Formula; Symmetry; Functional; Result
Hf2ZrTi2N5; Cm; PBE; cell volume per atom 11.0 Å³ per atom
PbHgTe2; R-3m; WC; "DOS within ~0.2 eV of E_F 0.360 states/eV per atom; average Fermi velocity 6.500 10⁵ m/s"